Formula  Space group  Method  Remark  Result
Ti3CrN4  R-3m  PBEsol+DMFT  -  maximum PM-phase persistent d-shell moment 1.827 μB; largest unscreened (instantaneous) d-shell local moment 2.388 μB
As4Ga3In3P2  Pm  DFT-LDA  doubtful: it includes the strain energy of another functional's geometry  formation energy referenced to the Pm phases of In3PAs2 and Ga3PAs2 22.88 meV/atom
Fe2Co3PtNi2 intermetallic  Cmmm  DFT (PBEsol)  -  enthalpy of formation -0.06 eV per atom
CdCu2S2Se2Si  P1  B3LYP  -  theoretical band gap 2.18 eV